{"compound": "La₂Pd₄Ga₅", "space_group": "Fmmm", "method": "DFT (r2SCAN)", "EFG Vzz (La) [×10²¹ V/m²]": 13.0, "La quadrupolar asymmetry parameter ηQ": 0.17, "La quadrupolar coupling constant CQ (absolute value) [MHz]": 65.0, "max. NQR freq. (La) [MHz]": 13.9, "EFG Vzz (Pd) [×10²¹ V/m²]": -3.24, "Pd quadrupolar asymmetry parameter ηQ": 0.49}
{"compound": "C₃₈H₃₀N₂O₂", "space_group": "P1̄", "method": "r2SCAN+rVV10", "formation energy relative to the convex hull [meV atom⁻¹]": 205, "cohesive energy per atom [eV/atom]": 5.27, "crystal density [g/cm^3]": 1.34}